{"compound": "Sr2Bi2O2Se3", "space_group": "C2/m", "system": "F on O's site", "method": "HSE", "(−/+) CTL above the VBM [eV]": 1.43, "(−/+) CTL below the CBM [eV]": 0.26}